## Sn3GeP4 (C2/m)
PET-OMat-S (machine-learned potential) results
remark: doubtful: it includes the strain energy of another functional's geometry
alloy formation enthalpy from the R-3m parent compounds GeP and SnP: 15.62 meV/atom

## SnGe3P4 (C2/m)
r2SCAN+D3(BJ) results
alloy formation enthalpy from the R-3m parent compounds GeP and SnP: 24.53 meV/atom